Within r²SCAN, orthorhombic strontium nickel silicide (SrNi5Si2) (space group Immm) is found to have a Sr 4d PDOS at E_F (states/eV/Sr atom) of 0.47, a Ni 3d PDOS at E_F (states/eV/Ni atom) of 0.50 and a Si 3p PDOS at E_F (states/eV/Si atom) of 0.42.